According to r2SCAN+rVV10, from the Fermi surface, Bi₅S₇ (C2/m, no. 12) has a direction-averaged plasma frequency of 2.59 eV. At the r2SCAN+U level, MgFeGaO₄ (P4₁22, no. 91) shows a ΔH_f of -2.29 eV per atom. At the HSEsol level, CsErSiS₄ (P2₁2₁2₁, no. 19) shows a static dielectric constant ε_0 of 9.0. According to DFT-r2SCAN, Pt₈Zn (I4/mmm, no. 139) has a density ρ of 19.93 g/cm3, an energy relative to competing phases of 10 meV atom⁻¹, a cohesive energy of 5.39 eV per atom and a density of states at the Fermi level of 0.86 per eV per atom. At the r2SCAN+rVV10 level, CaPtIn₂ (130) (Cmcm, no. 63) shows a WF of 3.82 eV. According to r2SCAN, intrinsic part, bands filled at 300 K, C49 hafnium disilicide has an unconventional spin Hall conductivity (r²SCAN, spin polarisation along the spin flow) of 82 ħ/e S/cm and a spin-Hall conductivity (SHC) at the r²SCAN level of -328 ħ/e S/cm. At the DFT-r2SCAN level, Mn₁₂Ge₅ (02-21) (R32, no. 155) shows a surface formation energy of 1.31 J/m2. According to DFT-r2SCAN, the (100) surface of Sc3SnO (P4/mbm) has a WF of 2.68 eV. According to DFT-r2SCAN, ScRuB₂ (210) (Pnma, no. 62) has a WF of 4.46 eV. At the DFT-r2SCAN level, NaCl-type cobalt monohydride shows a volume per atom of 6.7 A^3/atom. According to DFT-r2SCAN, L21 SmCu₂In has a ΔH_f of -0.36 eV per atom. According to r2SCAN+rVV10 with the gap of HSE06, with independent particles, Pb₃TiO₅ (P4/nmm, no. 129) has a maximum principal long-wavelength index of refraction of 2.48 and a single-oscillator energy E_0 of 5.9 eV. At the strained cells' levels (r2SCAN, without spin-orbit coupling) level, CuGePS (Pca2₁, no. 29) (temperature: 600, bands: hse06, carriers: electrons, doping: 19) shows a CBM deformation potential E_def of 2.7 eV. According to DFT-r2SCAN, Sr₂HoMoO₆ (P2₁/c, no. 14) (remark: 4f levels left out) has a calculated bandgap energy of 0.00 eV. According to r2SCANh, K₃SmSb₂O₆ (P-3m1, no. 164) has a ΔH_f of -2.15 eV per atom. According to r2SCAN with the gap of HSE06, with independent particles, La₇Ta₃W₄O₃₀ (P-1, no. 2) has a maximum principal long-wavelength index of refraction of 2.21 and a single-oscillator energy E_0 of 8.7 eV.